First-principles data

transition-state theory on rev-vdW-DF2//r²SCAN+rVV10 gives the reaction F* + BuSH → SBu* + HF (BuSH = butanethiol) on amorphous SiO2 with 4.1 F per nm² (1.45 nm² cell, gas at 10 Pa) (remark: this method missed its lab check on sticking probabilities; one patch of a glass that a learned potential made; the slab has a lower form; with estimated vibrations) an Arrhenius activation energy for reaction from the adsorbed state (250 °C) of 1.58 eV, a base-10 logarithm of the unimolecular rate constant from the adsorbed state in s⁻¹ at 250 °C of -2.8, a log10 of the rate constant of the reverse reaction in s⁻¹ at 250 °C of 5.0 and a log10 of the reactive uptake coefficient at 250 °C of -15.5.